- Mn4FeCoNi2 [Pmmm], 1 + 1 superlattice: MEAM (force field) bulk modulus B 161 GPa